Computed values

Compound	Symmetry	System	Functional	Remark	Result
C-substituted BP (F-43m, P-site dopant fraction 3.12%, dopant concentration 1.3×10²¹ cm⁻³)	-	regularly spaced neutral dopants, constrained to the pristine r2SCAN cell, no SO coupling	r²SCAN	not checked against measurements	Fermi level below the valence band edge (undoped host with as many holes in rigid bands) 0.357 eV; density of states at the Fermi level (undoped host with as many holes in rigid bands) 5.9e+21 per eV per cm³
Ge(111), with one H on each top Ge atom	-	etch step (*Ge)GeH3 → *GeH + GeH2(g) (GeH2 leaving), 1.25 nm² cell	HSE06-D3(BJ)//r²SCAN+rVV10 with a ωB97M-V cluster correction	r2SCAN+rVV10 missed its lab check on desorption	reaction energy (to the separated products) 2.24 eV
bare Mo(110) slab	-	Ru atom (bonded to 5 C, and to 4 Mo of the surface) of intact adsorbed (benzene)(1,3-cyclohexadiene)ruthenium, adsorption density 0.89 nm⁻²	r²SCAN ΔSCF on r²SCAN+rVV10 geometries	not checked against measurements; partly dissociated, with a bond stretched by over 18%; less sure for a transition metal in a compound	core-level Ru 3d5/2 binding-energy shift (relative to Ru bonded to 10 C in gaseous Ru(C6H6)(chd), after adding the adsorbate-free surface's work function) -1.10 eV; initial-state part of the Ru 3d5/2 shift (relative to Ru bonded to 10 C in gaseous Ru(C6H6)(chd), after adding the adsorbate-free surface's work function) 1.52 eV; final-state (screening) part of the Ru 3d5/2 shift (relative to Ru bonded to 10 C in gaseous Ru(C6H6)(chd), after adding the adsorbate-free surface's work function) -2.62 eV
monoclinic hafnium(IV) oxide	No. 14	vanadium substituting for Hf, charge -1, spin 1, about C1 symmetry, nucleus: Hf with 7 O at 2.04 to 2.25 Å, 3.4 Å from the atom with the most spin	r²SCAN on HSE06 geometries	hardly checked against measurements for such a metal; the isotropic part lacks core polarization	isotropic ¹⁷⁷Hf hyperfine coupling a 2.81 MHz; axial ¹⁷⁷Hf hyperfine coupling b (A∥ = a + 2b) 0.13 MHz